Simulation summary

Crystal  Space group  Case  Functional  Calculated band gap [eV]
TiIrAs  F-43m, No. 216  with the lattice vectors of TiCoAs  r2SCAN meta-GGA  1.22
CsRbV<sub>2</sub>N<sub>4</sub>  F-43m, No. 216  -  MS1  0.85